With PBEsol on rescaled r²SCAN geometries, we obtain for the Co-Al compound CoAl (space group Pm-3m, No. 221) (remark: run without spin, though r2SCAN would give the crystal moments) a formation energy of -0.63 eV per atom. Experiment gives it a formation enthalpy of -26.4 kcal/mol (298 K).
Calculations on the electron-induced ion-pair dissociation of gaseous Rh(CO)(PH3) into PH3⁺ and Rh(CO)⁻ with r²SCAN-D4//ωB97X-D3(BJ) (remark: not checked against measurements) yield a thermochemical threshold energy at 0 K of 9.77 eV.
With ωB97M-V//ωB97X-D3(BJ), we obtain for the gas-phase dissociation GeCl2(CO)⁻ → GeCl2⁻ + CO (remark: not checked against measurements) a dissociation energy at 0 K of 0.01 eV.
Calculations on the oxygen–carbon complex (O(i)–C(N)) in beta-Si3N4 (lowest-energy structure taken separately for each charge) with hybrid DFT (HSE06) (remark: not checked against measurements) yield a relaxation volume (charge -1, Fermi level at the valence band top) of 4.0 Å³, a relaxation volume (charge -1, Fermi level at the conduction band bottom) of 1.8 Å³, a slope of the formation energy with tensile biaxial strain in the (001) plane (charge -1, Fermi level at the valence band top) of -4 meV/%, a slope of the formation energy with tensile strain under uniaxial stress along [100] (charge -1, Fermi level at the valence band top, minimum over orientations) of -34 meV/% and a slope of the formation energy with tensile strain under uniaxial stress along [100] (charge -1, Fermi level at the valence band top, maximum over orientations) of 49 meV/%.
With DFT (r2SCAN), we obtain for SiGe (F-43m) at a substitutional Ga doping level of 7.3×10²⁰ cm⁻³ (Si-site dopant fraction x = 3.12%) (periodically doped ordered alloy, neutral impurities, r2SCAN cell parameters from before doping, excluding SOC) (remark: not checked against measurements) a Fermi level below the valence band edge (undoped host with as many holes in rigid bands) of 0.296 eV and a density of states at the Fermi level (undoped host with as many holes in rigid bands) of 4e+21 per eV per cm³.
Calculations on the reaction BHBr2(g) + e⁻ → BBr2⁺(g) + H(g) + 2e⁻ with CCSD(T)//ωB97X-D3(BJ) (remark: not checked against measurements) yield a thermochemical threshold energy at 0 K of 11.51 eV.
With rev-vdW-DF2//r²SCAN+rVV10, we obtain for the reaction O-Zr(NEtMe)3* + H2O → O-Zr(NEtMe)2(OH)* + HNEtMe (co-reactant's ligand exchange; following O-H* + Zr(NEtMe)4 → O-Zr(NEtMe)3* + HNEtMe; the grafted Zr is bonded to one O and one OH of the surface) on hydroxylated α-cristobalite SiO2(101) with 4.9 single silanols per nm² (1.63 nm² simulation cell) (remark: not checked against measurements) an adsorption energy before reaction (negative if bound) of -0.72 eV and a reaction energy (from the separated reactants to the separated products) of -0.61 eV.
With rev-vdW-DF2//r²SCAN+rVV10, we obtain for GaCl3 adsorbed on bare bixbyite In2O3(111) (coverage 0.56 per nm², intact) (remark: not checked against measurements; counts from the monomer, though the vapour can be largely dimers) an adsorption energy (negative if bound) of -2.38 eV.
Calculations on 3-atom Pd nanocluster on ML h-BN (lowest-lying isomer found, unreacted with the support) with rev-vdW-DF2 (remark: the same calculation in r2SCAN+rVV10 missed its lab check; the program warned about an electronic state) yield an energy to detach one atom as an isolated adatom of 1.22 eV.
Calculations on PF3 adsorbed on (111)-oriented NiSi with Ni/Si termination after predeposition of 13.0 Si atoms/nm² (periodic surface cell of 1.54 square nanometres) with r²SCAN+rVV10//rev-vdW-DF2 (remark: the same calculation in rev-vdW-DF2 missed its lab check on clean surfaces; the search may have missed a lower arrangement of the layer; the clean surface's cell may differ in width) yield a change in adsorption energy from the clean surface (positive if weaker) of 0.71 eV.
Calculations on the wet-etch step in which aqueous NH2O⁻ breaks the Si-O bond of the SiO2 cluster model Si(OSiH3)3-OH (associative attack at 1 molar etchant, with 3 more water molecules included explicitly) with r²SCAN-D4/SMD//B3LYP-D4 (remark: this method missed its lab check) yield a Gibbs energy of the reactant complex relative to the separated reactants (25 °C) of -24.4 kJ/mol, a Gibbs energy of the first transition state relative to the separated reactants (Si-O forms, 25 °C) of 25.3 kJ/mol, a Gibbs energy of the first intermediate relative to the separated reactants (adduct, 25 °C) of -5.3 kJ/mol, a Gibbs energy of the second transition state relative to the separated reactants (Si-O forms, 25 °C) of 38.9 kJ/mol, a Gibbs energy of the second intermediate relative to the separated reactants (adduct, 25 °C) of 19.9 kJ/mol and a Gibbs energy of the third transition state relative to the separated reactants (Si-O breaks and H transfer, 25 °C) of 24.1 kJ/mol.
Calculations on the gas-phase reaction HfCl3(NC4H8) → HfCl3 + NC4H8 (NC4H8: pyrrolidino) with a collision-limit estimate on r²SCAN-D4//PBE0-D3(BJ) (remark: not checked against measurements) yield a log10 of an upper bound on the high-pressure rate constant in s⁻¹ (200 °C) of -22.5, a log10 of an upper bound on the high-pressure rate constant in s⁻¹ (300 °C) of -15.3 and a log10 of an upper bound on the high-pressure rate constant in s⁻¹ (400 °C) of -10.2.
With optB88-vdW//rev-vdW-DF2, we obtain for an adlayer of Cp on Si-terminated CoSi2(111) (1.49 nm² cell) (remark: not checked against measurements; a forced packing, past saturation) a mean formation energy per adsorbate (6.1 per nm², against CH4(g) and H2(g)) of 6.34 eV.
Calculations on the gas-phase dissociative ionization e⁻ + EtNH2 → CH2NH2 + CH3⁺ + 2 e⁻ (parent molecule: ethylamine) with PBE0-D3(BJ)//ωB97X-D3(BJ) yield a thermochemical threshold energy at 0 K of 13.36 eV.
With r²SCAN+rVV10 on rescaled rev-vdW-DF2 geometries, we obtain for diffusion of H toward the bulk at the stepped Mo(321) surface (most weakly bound H adatom at a coverage of 14.4 atoms/nm² (8 per cell), the rest remaining adsorbed, from its most stable surface site to its most stable subsurface site within 2.15 Å of the surface) (remark: not checked against measurements) an overall barrier (without zero-point energy) of 0.88 eV.
With r²SCAN-D4//ωB97X-D3(BJ), we obtain for the gas-phase dissociative electron attachment e⁻ + Co(CO)(NO)(PH3) → Co(CO)(PH3) + NO⁻ (remark: not checked against measurements; the double hybrid and the other functionals disagree) a thermochemical threshold energy at 0 K of 2.21 eV.
Calculations on the gas-phase dissociative electron attachment e⁻ + 2-C5F8 → CF3CCCF2⁻ + CF3 (parent molecule: octafluoro-2-pentyne) with r²SCAN-D4//ωB97X-D3(BJ) (remark: not checked against measurements) yield a thermochemical threshold energy at 0 K of 1.06 eV.
With rev-vdW-DF2//r²SCAN+rVV10, we obtain for the reaction [C5H13O2Si]* + Ru(tmm)(CO)3 → [C5H13O2Si]Ru(tmm)(CO)2* + CO (Ru(tmm)(CO)3 = tricarbonyl(trimethylenemethane)ruthenium) at a full inhibitor layer of trimethoxy(propyl)silane (bound by Si(nPr)(OMe)3 + H* → SiC5H13O2* + CH4O; 2.0 per nm²), less one molecule per cell, on amorphous WO3 with 4.1 OH per nm² (a model of tungsten's native oxide) (1.46 nm² cell) (remark: not checked against measurements; an unconfirmed saddle; one patch of a glass that a learned potential made) a transition-state energy (relative to the separated reactants) of 1.23 eV and an activation barrier (from the adsorbed state) of 1.98 eV.
Calculations on the gas-phase dissociation Ti(OMe)3(SMe)⁻ → Ti(OMe)2(SMe) + OCH3⁻ with ωB97M-V//ωB97X-D3(BJ) (remark: not checked against measurements) yield a dissociation energy at 0 K of 3.49 eV.
With ωB97X-D3(BJ), we obtain for the RuF4 + SiCl3F abstraction channel of the gas-phase RuF5 + SiCl3 reaction a reaction entropy at 298 K and 1 bar of -5.9 J/(mol K) and a zero-point contribution to the reaction enthalpy of 1.6 kJ/mol.
Calculations on an inhibitor layer of bis(dimethylamino)dimethylsilane (bound by SiMe2(NMe2)2 + H* → SiC4H12N* + C2H7N) on a-Al2O3 slab with 7.2 surface OH per nm² (1.11 nm² periodic slab model) with HSE06-D3(BJ)//r²SCAN+rVV10 (remark: r2SCAN+rVV10 missed its lab check on layers' densities and losses; one patch of a glass that a learned potential made; the full layer is bonded otherwise than a lone molecule; the slab has a lower form) yield a reaction energy per added molecule (from 0.9 to 1.8 per nm²) of -1.36 eV and a reaction energy per added molecule (from 1.8 to 2.7 per nm²) of -0.56 eV.
With DFT (LDA), we obtain for polar orthorhombic (Pca21) ZrO2 with Gd on 6.25% of the cation sites and compensating vacancies on 1.56% of the O sites ((111) film at +1% biaxial strain, one quasi-random Zr30Gd2O63 cell, single domain, axis 1 the long one and 3 along the polarization as counted from fluorite) (remark: not checked against measurements) an elastic constant C11 of 340 GPa, an elastic constant C22 of 382 GPa, an elastic constant C33 of 382 GPa, an elastic constant C23 of 136 GPa, an elastic constant C13 of 115 GPa and an elastic constant C12 of 149 GPa.
Calculations on an iron interstitial defect (Fe(i)) in diamond cubic Si (space group Fd-3m, No. 227) (charge +1, spin 3/2, about C3v symmetry, nucleus: Si with 4 Si at 2.35 to 2.36 Å, 4.56 Å from the atom with the most spin, mean of 3 alike) with r²SCAN on HSE06 geometries yield a net spin on the atom (in its Voronoi cell) of 0.007 electrons.
Calculations on an H atom (neighbours Zn at 1.66 Å (which has 3 O), Zn at 1.69 Å (3 O); nearest O at 2.62 and 2.89 Å) at interstitial H (charge -1; as H on metal; nearest metals Zn at 1.7 Å, Zn at 1.7 Å, Ga at 2.8 Å, Zn at 3.4 Å and Ga at 3.5 Å) in amorphous InGaZnO4 with DFT (r2SCAN) (remark: such values missed their lab check, which had only other elements; a learned potential made the glass; usually not the lowest form at this charge; includes a lasting rearrangement of the glass) yield a quadrupole coupling C_Q of ²H of 0.062 MHz and a field-gradient asymmetry η of 0.45.